Simulation summary

[r2SCAN+rVV10] CuCoIn2Se5 (space group P-3, No. 147) (remark: the magnetic order is undecided): net magnetic moment μ = 0.0 Bohr magnetons per atom
[r2SCAN+U] CdNi3XeO8 (space group R-3m, No. 166): net magnetic moment μ = 0.0 Bohr magnetons per atom
[r²SCAN] NiCoMnO5(OH) (space group Pmn21): net magnetic moment μ = 0.0 Bohr magnetons per atom
[r²SCAN] Sc3C4 (space group C2/m, No. 12): net magnetic moment μ = 0.0 Bohr magnetons per atom
[r2SCAN+U] Cr2VO5 (space group P2_1/c, No. 14): net magnetic moment μ = 0.0 Bohr magnetons per atom
[r²SCAN] ScRuN (space group Amm2, No. 38): net magnetic moment μ = 0.0 Bohr magnetons per atom
[r²SCAN] Y2HfO5 (space group Pnma, No. 62): net magnetic moment μ = 0.0 Bohr magnetons per atom
[r²SCAN] Ca3AsP (space group Ibca): net magnetic moment μ = 0.0 Bohr magnetons per atom
[r²SCAN] Ti5Mo3Fe11 (space group P-6m2, No. 187): net magnetic moment μ = 0.0 Bohr magnetons per atom
[r²SCAN] MgGaAlO4 (space group P4122): net magnetic moment μ = 0.0 Bohr magnetons per atom
[r2SCAN+D4] Bi2Sb2PoSe2 (space group R-3m, No. 166): net magnetic moment μ = 0.0 Bohr magnetons per atom
[r²SCAN] PtThO (space group P4/nmm, No. 129): net magnetic moment μ = 0.0 Bohr magnetons per atom
[r²SCAN] Fe6CoRh4Ga (space group P2/m, No. 10): net magnetic moment μ = 2.0 Bohr magnetons per atom
[r²SCAN] K2Cu4Co2S5 (space group I4/mmm) (remark: the magnetic order is undecided): net magnetic moment μ = 0.0 Bohr magnetons per atom
[r2SCAN+rVV10] Ta2Bi2O (space group P1, No. 1) (remark: the magnetic order is undecided): net magnetic moment μ = 0.0 Bohr magnetons per atom
[r2SCAN+rVV10] BiRuTaO7 (space group Pnma, No. 62): net magnetic moment μ = 0.0 Bohr magnetons per atom